Computed values

r2SCAN+rVV10 predicts that a (001)-oriented surface of monoclinic InZr<sub>2</sub> [#12] (13.8 Å film) has a work function Φ of 3.7 eV.

HISS gives a (110)-oriented surface of tetragonal MgCa<sub>4</sub> [#87] (13.6 Å film) a work function Φ of 2.9 eV.

HSE06 gives a (0001) thin film of Nb<sub>5</sub>Ta<sub>2</sub> (about 13 Å thick ({111} on the underlying cubic axes)) a work function Φ of 3.8 eV.

PBEsol gives the (001) face of Mn4UP2 [P4_2/mnm] (d_slab = 8.9 Å) (remark: doubtful) a work function Φ of 4.1 eV.

WC predicts that a (110)-oriented surface of tetragonal Pt<sub>4</sub>CoFe<sub>3</sub> [#123] (7.6 Å film) has a work function Φ of 4.8 eV.

PBEsol gives the (11-20) surface of Nb2GaN [P63/mmc] (7.8 Å film) a work function Φ of 3.8 eV.

PBEsol gives a (110)-oriented surface of tetragonal ZnSr<sub>2</sub>Ba [#99] (11.4 Å film) a work function Φ of 2.6 eV.

MS0 gives a (11-20)-oriented surface of rhombohedral InHfSe<sub>2</sub> [#160] (3.6 Å film) (remark: doubtful) a work function Φ of 4.1 eV.